First-principles data

[DFT (r2SCAN)] orthorhombic ordered W0.25Mo0.75 [Immm, no. 71]: volume = 15.7 A^3/atom
[DFT (LDA)] Nb2Ni2SiGe [Imma]: volume = 13.4 A^3/atom
[DFT (PBEsol)] monoclinic VW2CN2 [C2, no. 5], external pressure of 15 GPa: frequency of the lowest Γ-point optical mode (negative values denote imaginary frequencies) = 237.1 cm^-1
[optB88-vdW] rhombohedral ordered Sc0.4In0.4Al0.2N [R-3m, no. 166], external pressure of 4.5 GPa: volume = 11.4 A^3/atom
[DFT (LDA)] rhombohedral sodium aluminum lead oxide (NaAlPb2O6) [R3, no. 146]: calculated E_g = 0.79 eV
[PET-MAD-S 1.6 (machine-learned potential)] tetragonal V2In intermetallic [I4/mmm, no. 139] (remark: without LO-TO splitting): highest optical phonon frequency at Γ = 324 cm^-1
[HISS] cubic Ag3SO4F [P-43m, no. 215], external pressure of 4 GPa (remark: without LO-TO splitting): highest optical phonon frequency at Γ = 1153 cm^-1
[MACE-MPA-0 (machine-learned potential)] tetragonal MgHfGa2 intermetallic [P4/mmm, no. 123] (remark: without LO-TO splitting): highest optical phonon frequency at Γ = 260 cm^-1
[rVV10] monoclinic magnesium thorium bromide (MgThBr6) [C2/m, no. 12]: effective mass of electrons = 1.41 m_0
[DFT (PBEsol)] monoclinic zirconium tin oxide (ZrSnO4) [C2/c, no. 15]: formation energy from the elements = -2.57 eV/atom
[DFT (PBEsol)] orthorhombic ordered Rb1.5K1.5TeF [Fmmm, no. 69]: volume = 30.6 A^3/atom
[PBEsol+SOC] trigonal yttrium scandium gold germanide (YScAu2Ge2) [P3m1, no. 156]: DOS near E_F (about ±0.2 eV) = 0.290 states/eV per atom